| Crystal | System | Method | Remark | E_seg at the most stable site, relative to a bulk TaN interstitial site (negative = bound) [eV] |
|---|---|---|---|---|
| interstitial Al at the (11-21) twin boundary in WC-type TaN | one solute atom per 0.66 nm² | DFT-PBEsol | not checked against measurements | -5.91 |